{"compound": "(111) surface of TiN with a full oxygen overlayer where the next nitrogen layer would lie and hydrogen on every third oxygen atom", "system": "surface O atom (bonded to 3 Ti; 0.1 Å below the adsorbate-free surface's top heavy atom) beside reacted 1,3-dimethylimidazol-2-ylidene (turned into C5H9N2 (with H from the slab, with no bond to the surface)), θ = 1.08 nm⁻²", "method": "r²SCAN+rVV10", "remark": "an idealized termination; other products may be lower", "bond length O-Ti [Å]": 1.98}
{"compound": "bare tetragonal SrTiO3(001), SrO-ended", "system": "surface O atom (bonded to Ti and 4 Sr; level with the surface's top heavy atom; one of 8 alike)", "method": "r²SCAN+rVV10", "remark": "the real surface's full reconstruction is left out", "bond length O-Ti [Å]": 1.92, "shortest bond length O-Sr [Å]": 2.75, "longest bond length O-Sr [Å]": 2.76}
{"compound": "hydroxylated anatase TiO2(001) surface (4.7 terminal OH/nm²)", "system": "surface O atom (bonded to Ti, and to Ti of the adsorbate; 0.3 Å above the adsorbate-free surface's top heavy atom) beside the adsorbed product of the step O-Ti(OiPr)3* + H2O → O-Ti(OH)(OiPr)2* + iPrOH (earlier: Ti(OiPr)4 binds at O-H and loses OiPr as iPrOH), θ = 0.78 nm⁻²", "method": "r²SCAN+rVV10", "remark": "the real surface's full reconstruction is left out; the product may have lower forms", "bond length O-Ti [Å]": 1.80, "bond length O-Ti (to the adsorbate) [Å]": 1.82}